Calculated properties

## low-density a-InGaZnO4 (ρ = 5.24 g/cm³), O vacancy (charge +1)
DFT-r2SCAN results
remark: not checked against measurements; a learned potential made the glass; such forms are almost never the stable ones; some sites may ionize in a larger cell; some sites aren't minima in HSE06
standard deviation of the whole ESR pattern from In, Ga and H hyperfine splittings (mean over 34 sites): 182.1 mT
standard deviation of the whole ESR pattern from In, Ga and H hyperfine splittings (lowest of 34 sites): 40.1 mT
standard deviation of the whole ESR pattern from In, Ga and H hyperfine splittings (highest of 34 sites): 569.4 mT
scatter (1σ) of the standard deviation of the whole ESR pattern from In, Ga and H hyperfine splittings (over 34 sites): 158.3 mT

## amorphous In-Ga-Zn oxide (In:Ga:Zn = 3:1:2), interstitial H (charge 0; as H on metal; nearest metals Zn at 1.7 Å, In at 2.6 Å, In at 2.7 Å, Zn at 3.0 Å and Ga at 3.0 Å)
HSE06 on r2SCAN geometries results
remark: not checked against measurements; a learned potential made the glass; the structure isn't a minimum in HSE06; this form is never the stable one in HSE06
standard deviation of the whole ESR pattern from In, Ga and H hyperfine splittings: 21.8 mT
standard deviation of the whole ESR pattern from In, Ga and H hyperfine splittings (without the nucleus that adds most): 10.3 mT
participation ratio of the spin (as a share of a cell of about 170 atoms): 0.030

## amorphous Ga2O3, O vacancy holding one H (charge 0; as H on metal; the missing O was bonded to 3 Ga; nearest metals Ga at 1.8 Å, Ga at 2.0 Å, Ga at 2.2 Å, Ga at 3.2 Å and Ga at 3.3 Å)
DFT-r2SCAN results
remark: not checked against measurements; a learned potential made the glass; this form is never the stable one in HSE06
standard deviation of the whole ESR pattern from In, Ga and H hyperfine splittings: 181.7 mT
standard deviation of the whole ESR pattern from In, Ga and H hyperfine splittings (without the nucleus that adds most): 19.0 mT
participation ratio of the spin (as a share of a cell of about 180 atoms): 0.020

## amorphous Ga-Zn oxide (Ga:Zn = 1:1), O vacancy holding one H (charge 0; as H on metal; the missing O was bonded to 3 Ga; nearest metals Ga at 1.8 Å, Ga at 1.9 Å, Ga at 2.3 Å, Zn at 3.1 Å and Zn at 3.2 Å)
LAK on r2SCAN geometries results
remark: not checked against measurements; a learned potential made the glass; this form is never the stable one in HSE06
standard deviation of the whole ESR pattern from In, Ga and H hyperfine splittings: 71.2 mT
standard deviation of the whole ESR pattern from In, Ga and H hyperfine splittings (without the nucleus that adds most): 25.6 mT
participation ratio of the spin (as a share of a cell of about 160 atoms): 0.043

## a-In–Ga–Zn–O with cation ratio In:Ga:Zn = 2:3:1, O vacancy (charge +1; the missing O was bonded to 2 In and 1 Ga; nearest metals Ga at 1.8 Å, In at 2.5 Å, In at 2.5 Å, Zn at 2.9 Å and Ga at 3.0 Å)
HSE06 on r2SCAN geometries results
remark: not checked against measurements; a learned potential made the glass; it may ionize in a larger cell; this form is never the stable one in HSE06
standard deviation of the whole ESR pattern from In, Ga and H hyperfine splittings: 120.9 mT
standard deviation of the whole ESR pattern from In, Ga and H hyperfine splittings (without the nucleus that adds most): 56.9 mT
participation ratio of the spin (as a share of a cell of about 170 atoms): 0.030

## amorphous oxide of In and Zn in the atomic ratio 1:3, O vacancy holding two H (charge +1; as two H on metals; the missing O was bonded to 2 In and 2 Zn; nearest metals Zn at 1.8 Å, Zn at 2.4 Å, In at 2.5 Å, In at 2.6 Å and Zn at 2.7 Å)
HSE06 on r2SCAN geometries results
remark: not checked against measurements; a learned potential made the glass; the structure isn't a minimum in HSE06; this form is never the stable one in HSE06
standard deviation of the whole ESR pattern from In, Ga and H hyperfine splittings: 19.7 mT
standard deviation of the whole ESR pattern from In, Ga and H hyperfine splittings (without the nucleus that adds most): 12.8 mT
participation ratio of the spin (as a share of a cell of about 150 atoms): 0.061